ZnMn2SnO6 (R3) by PET-OMat-S (machine-learned potential) -> mean atomic volume 11.3 Å³/atom
LaRh2PtB (P4/mmm) by PET-OMat-S (machine-learned potential) -> mean atomic volume 16.1 Å³/atom
monoclinic K2YBiS4 (P2/m), uniaxial [100] strain of +2.25% by r2SCAN+D3(BJ) -> mean atomic volume 26.3 Å³/atom
tetragonal Mg6ZnO7 (I4/mmm) by DFT (PBEsol) -> mean atomic volume 9.4 Å³/atom
orthorhombic Co2RhNi3Sc6 (Immm) by r2SCAN meta-GGA -> mean atomic volume 15.5 Å³/atom
monoclinic ordered In0.25Ga0.75N (Cm) by PET-OMAD-S (machine-learned potential) -> mean atomic volume 12.4 Å³/atom
NaLiSrBr4 (Cm), at 4 GPa by PET-OMAD-S (machine-learned potential) -> mean atomic volume 25.1 Å³/atom
rhombohedral ordered In0.6Al0.4P0.4As0.6 (R3m), (0001) in-plane biaxial strain of +1% by B3LYP -> mean atomic volume 26.5 Å³/atom
orthorhombic In3GaAl2P6 (Pmm2) by PET-OMAD-S (machine-learned potential) -> mean atomic volume 22.7 Å³/atom
tetragonal BaSrLaCa3 (I4/mmm) by PET-OMat-S (machine-learned potential) -> mean atomic volume 46.1 Å³/atom
rhombohedral Al5NP3As (R3m) by DFT-LDA -> mean atomic volume 18.3 Å³/atom
tetragonal ordered MgSn0.5Si0.5As2 (I-4) by DFT (PBEsol) -> mean atomic volume 25.4 Å³/atom